DFT results

With GGA-PBEsol, we obtain for Al3Mg2Rh (space group #166) a B_0 of 98 GPa.
As measured, Ir (Fm-3m) has a C44 of 256 GPa (fcc, 298 K), a Poisson's ratio of 0.26 (fcc, 298 K, annealed), a longitudinal speed of sound of 5.38 km/s (298 K), a transverse speed of sound of 3.14 km/s (cubic, 0 K) and a Debye temperature of 420 K (calorimetric, limit T to 0 K). With GGA-PBEsol, we obtain for fcc iridium a C44 of 285.1 GPa, a Poisson's ratio (Voigt–Reuss–Hill average) of 0.243, a polycrystalline longitudinal sound velocity of 5.614 km s⁻¹, a transverse sound velocity v_t of the polycrystalline aggregate of 3.271 km s⁻¹ and a Debye temperature derived from elastic moduli of 447.4 K.
With MS1, we obtain for CuMgP (space group #186) an electron band mass of 0.34 m₀.
Calculations on MoZn4 (space group #229) with GGA-PBEsol yield a B_0 of 66 GPa.
Calculations on K2LiNaS2 (space group #115) with PET-MAD-S 1.6 (machine-learned potential) yield a B_0 of 28 GPa.
With HSE, we obtain for Cl6GaIn2Rb (space group #146) (remark: doubtful) an electron band mass of 2.61 m₀.
Calculations on GaN6Sc5 (space group #8) with GGA-PBEsol (remark: doubtful) yield an electron band mass of 0.90 m₀.
With r²SCAN, we obtain for Ag2LaLi (space group #166) a crystallographic density D_x of 6.438 g/cm³, an average nearest-neighbour interatomic distance of 2.854 Å, an a-axis length of 4.648 Å, a lattice parameter c of 14.96 Å and an average nearest-neighbor distance at the 6-coordinate Li site of 2.760 Å.
Calculations on BePPb2Sb3Zn (space group #1) with HISS yield a calculated band-gap energy of 0.00 eV.
Calculations on AlMo3Zr2 (space group #166) with GGA-PBEsol yield a product of resistivity and electron mean free path along the c direction of 16.90 10⁻¹⁶ Ω m², a Poisson's ratio (Voigt–Reuss–Hill average) of 0.335, a polycrystalline longitudinal sound velocity of 5.798 km s⁻¹, a transverse sound velocity v_t of the polycrystalline aggregate of 2.888 km s⁻¹ and a Debye temperature derived from elastic moduli of 371.6 K.
With PET-OMat-S (machine-learned potential), we obtain for AsB4NP2 (space group #160) a C44 of 117.5 GPa, a Poisson's ratio (Voigt–Reuss–Hill average) of 0.339, a Vickers hardness predicted by an empirical model of 8.721 GPa, a polycrystalline longitudinal sound velocity of 8.005 km s⁻¹, a transverse sound velocity v_t of the polycrystalline aggregate of 3.953 km s⁻¹ and a Debye temperature derived from elastic moduli of 595.8 K.
Calculations on AuInO6Sc2 (space group #2) with DFT-LDA yield a calculated band-gap energy of 1.83 eV.
Calculations on CsIn2 (space group Imma) with r²SCAN yield a minimum optical phonon frequency ω_min at the Γ point (imaginary modes negative) of 31.96 cm⁻¹.
With GFN1-xTB (tight binding), we obtain for ordered Ga0.75Al0.25N (space group #156) (under biaxial strain of +2.4% in the (0001) plane) a volume per atom of 13.3 Å3/atom.
With r²SCAN, we obtain for Ni3Si2Zn (space group #191) a N(E) within ~0.2 eV of E_F of 0.424 states/eV per atom, a direction-averaged Drude plasma frequency of 5.329 eV, a ħω_p,ab of 3.259 eV, a c-axis unscreened plasma energy of 7.997 eV, a ρ × λ (directional average) of 11.66 10⁻¹⁶ Ω m² and a basal-plane ρλ of 21.00 10⁻¹⁶ Ω m².
Calculations on Cd2K2OSe2 (space group #12) (under biaxial strain of -3% in the (010) plane) with SevenNet-0 (machine-learned potential) yield a volume per atom of 25.7 Å3/atom.
With HSE, we obtain for SrRuTeO6 (space group P312) (at 10 GPa) a calculated band-gap energy of 1.85 eV.
Calculations on O2SSb2 (space group #58) with BLYP yield a m_h* (harmonic average over directions) of 0.734 m₀.
With r²SCAN, we obtain for AlAs4Ga2In (space group #8) a volume per atom of 24.1 Å3/atom.
Calculations on C16 RhZr2 with GGA-PBEsol yield a volume per atom of 19.2 Å3/atom.
With HSE, we obtain for Br4Fr2IP (space group #107) a calculated band-gap energy of 3.14 eV.
With DFT-LDA, we obtain for Al3BP3Sb (space group #156) (at 4 GPa) a N(E) within ~0.2 eV of E_F of 0.158 states/eV per atom.
Calculations on GaAl2Sb3 (space group C222) with GGA-PBEsol yield a formation energy from the elements of -0.11 eV atom⁻¹.
With SevenNet-l3i5 (machine-learned potential), we obtain for Ba2O6PbPt2Sr (space group #8) (under biaxial strain of +0.8% in the (010) plane) a volume per atom of 17.4 Å3/atom.